When CaIr2SiGe [I4mm, #107] ((100) in-plane biaxial strain of +2%, no out-of-plane cell relaxation) is calculated with r²SCAN, the lowest ω_opt(Γ) (< 0 if imaginary) is 117.4 cm⁻¹.
When CaGaH5 [P21] (+3% biaxial strain in the (001) plane, other dimensions held) is calculated with GGA-PBEsol (remark: without LO-TO splitting), the highest Γ-point phonon frequency is 1876 cm⁻¹.
We ran GGA-PBEsol on Mg2TeS [Cm, #8] and found that its highest phonon frequency at q = 0 for the cell used in the calculation is 332.8 cm⁻¹ and its mixing energy relative to MgTe and MgS in the F-43m structure is 28.57 meV atom⁻¹.
When InGa3BAs5 [R3m, #160] is calculated with GGA-PBEsol, the volume per atom is 21.9 Å³ per atom.
We ran HSE06 on Pb3CdS4 [R-3m, #166] and found that its formation energy per atom is -0.58 eV/atom.
We ran optB88-vdW on magnesium metastannate (MgSnO3) [P2_1/m, #11] and found that its volume per atom is 13.9 Å³ per atom.
We ran r²SCAN on HfTiSi2C4 [P3m1, #156] (remark: without LO-TO splitting) and found that its highest Γ-point phonon frequency is 831 cm⁻¹.
We ran HSE06 on NbCoSi [F-43m, #216] and found that its a-axis lattice constant is 5.568 Å, its density is 6.924 g/cm³, its average nearest-neighbor distance is 2.411 Å and its mean separation ⟨d⟩ between niobium and its 4 closest neighbors is 2.411 Å.
When RbTlCuAuI4 [C2] (+0.5% uniaxial strain along [100]) is calculated with PET-OMat-S (machine-learned potential), the lowest ω_opt(Γ) (< 0 if imaginary) is 16.87 cm⁻¹.
When Ti2TaWC4 [P2/m, #10] is calculated with MS0, the electronic DOS in a window of about ±0.2 eV centered on the Fermi energy is 0.314 states/eV per atom.
We ran M06-SX on RbK3Zn2As2H2 [Pm, #6] and found that its computed bandgap is 2.34 eV.
We ran r²SCAN on MgHg4O5 [I-4, #82] and found that its density is 9.217 g/cm³, its average nearest-neighbor distance is 2.110 Å, its a-axis lattice constant is 7.984 Å, its c lattice constant is 5.125 Å and its mean separation ⟨d⟩ between mercury and its 4 closest neighbors is 2.263 Å.
When BeCdSe2 [Pmn21] is calculated with B3LYP, the computed bandgap is 2.77 eV.
When Cs3RbCu2AsP [Pm, #6] is calculated with PET-OMAD-S (machine-learned potential), the Debye temperature from elastic constants is 129.6 K.
We ran r²SCAN on Fe6ZnGe [P4/mmm] (-1.6% biaxial strain in the (001) plane) (remark: without LO-TO splitting) and found that its highest Γ-point phonon frequency is 314 cm⁻¹.
When NbMoGe2 [Imm2] is calculated with r²SCAN, the electron-phonon mass enhancement parameter λ is 0.530 and the average distance an electron travels between collisions at room temperature is 3.636 nm.